First-principles data

DFT-r2SCAN gives an H atom (neighbours Zn at 1.77 Å (which has 4 O), Ga at 2.09 Å (4 O); nearest O at 2.22 and 2.26 Å) with the most spin in its sphere at interstitial H (charge 0; as H on metal; nearest metals Zn at 1.8 Å, Ga at 2.1 Å, Ga at 2.4 Å, Ga at 2.6 Å and Ga at 3.3 Å) in a-InGaZnO<sub>4</sub> cooled at a rate of 3 × 10¹² K/s (remark: a learned potential made the glass; the structure isn't a minimum in HSE06; this form is never the stable one in HSE06) a net s spin on the atom (in its PAW sphere) of 0.249 electrons.